Simulation summary

γ-copper(I) bromide in F-43m, no. 216, ε_[111] = +1%, uniaxial / GGA-PBEsol / energy relative to the unstrained structure 0.186 meV atom⁻¹
Ta5Zr3C8 in R-3m, no. 166, ε_[0001] = -0.8%, uniaxial / GGA-PBEsol / electronic DOS in a window of about ±0.4 eV centered on the Fermi energy 0.281 states/eV per atom / energy relative to the unstrained structure 1.083 meV atom⁻¹ / uniaxial tensile stress (negative in compression) -3.595 GPa